First-principles data

ZrWGe (space group P3m1, #156) by PBE → DOS within ~0.2 eV of E<sub>F</sub> 0.536 states/eV per atom, average Fermi velocity 3.590 10⁵ m/s, Hill shear modulus 34.36 GPa, polycrystalline Young's modulus (Hill) 95.40 GPa, elastic modulus C<sub>11</sub> 184.3 GPa, elastic modulus C<sub>12</sub> 99.73 GPa
Ba<sub>2</sub>BiTaO<sub>6</sub> (space group P4/mmm, #123) by r²SCAN → DOS within ~0.2 eV of E<sub>F</sub> 0.100 states/eV per atom
Ta<sub>2</sub>NbMo<sub>2</sub>C<sub>5</sub> (space group I4/mmm, #139), -3% (001) biaxial strain, out-of-plane dimension fixed by PBE → DOS within ~0.2 eV of E<sub>F</sub> 0.346 states/eV per atom, energy relative to the unstrained structure 58.41 meV atom⁻¹, average in-plane stress (tensile positive) -30.76 GPa
MoReSe2Te2 (space group P3m1) by r²SCAN+D3(BJ) → DOS within ~0.2 eV of E<sub>F</sub> 0.607 states/eV per atom
Ni<sub>2</sub>CuSn (space group F-43m, #216), at 4.5 GPa by PBEsol+SOC → DOS within ~0.2 eV of E<sub>F</sub> 0.541 states/eV per atom, average Fermi velocity 6.268 10⁵ m/s
MgCu2VO4 (space group P-6m2) by PBE (remark: doubtful) → DOS within ~0.2 eV of E<sub>F</sub> 0.205 states/eV per atom
gold (Au) (space group Fm-3m, #225) by PBEsol → DOS within ~0.2 eV of E<sub>F</sub> 0.285 states/eV per atom, average Fermi velocity 13.35 10⁵ m/s, Hill shear modulus 25.37 GPa, polycrystalline Young's modulus (Hill) 72.58 GPa, elastic modulus C<sub>11</sub> 192.8 GPa, elastic modulus C<sub>12</sub> 164.7 GPa [measured: shear modulus = 28.5 GPa (polycrystal, hard-drawn), Young's modulus = 80 GPa (fcc, 298 K), C11 = 187 GPa (single crystal, 298 K), C12 = 157 GPa (single crystal, 298 K, adiabatic)]
NiFe (space group P-6m2, #187) by PBEsol (remark: doubtful) → DOS within ~0.2 eV of E<sub>F</sub> 0.866 states/eV per atom
YbTiWO<sub>6</sub> (space group P4mm, #99) by PBE → DOS within ~0.2 eV of E<sub>F</sub> 0.623 states/eV per atom
tungsten telluride (WTe<sub>2</sub>), free-standing 2D crystal by PBEsol → DOS within ~0.2 eV of E<sub>F</sub> 0.167 states/eV per atom
BaHfH6 (space group R-3m), at 6 GPa by optB88-vdW → DOS within ~0.2 eV of E<sub>F</sub> 0.082 states/eV per atom
GeSiC (space group Imm2, #44), +2% (001) biaxial strain, out-of-plane dimension fixed by PBEsol → DOS within ~0.2 eV of E<sub>F</sub> 0.065 states/eV per atom, average in-plane stress (tensile positive) 5.563 GPa
tantalum metal (Ta) (space group Im-3m, #229) by r²SCAN+D3(BJ) → DOS within ~0.2 eV of E<sub>F</sub> 1.233 states/eV per atom, average Fermi velocity 6.292 10⁵ m/s, Hill shear modulus 73.40 GPa, polycrystalline Young's modulus (Hill) 197.0 GPa, elastic modulus C<sub>11</sub> 289.7 GPa, elastic modulus C<sub>12</sub> 166.8 GPa [measured: shear modulus = 68.6 GPa (bcc), Young's modulus = 186 GPa (bulk), C11 = 260.2 GPa (bcc, 298 K), C12 = 161 GPa (bcc)]
Mn<sub>3</sub>Fe<sub>3</sub>Sn<sub>2</sub>N<sub>2</sub> (space group P-4m2, #115), biaxial ε<sub>∥</sub> = +0.8%, (100) plane by PBE → DOS within ~0.2 eV of E<sub>F</sub> 0.830 states/eV per atom, spin polarization P close to the Fermi level -6.77 %, max. atomic spin moment m<sub>s</sub> 2.354 μB, energy relative to the unstrained structure 0.827 meV atom⁻¹, average in-plane stress (tensile positive) 1.736 GPa
ordered W<sub>0.25</sub>Mo<sub>0.75</sub>N (space group P-3m1, #164) by PBE → DOS within ~0.2 eV of E<sub>F</sub> 0.373 states/eV per atom
AlSbP<sub>2</sub>I<sub>2</sub> (space group P2/m, #10) by LDA → DOS within ~0.2 eV of E<sub>F</sub> 0.424 states/eV per atom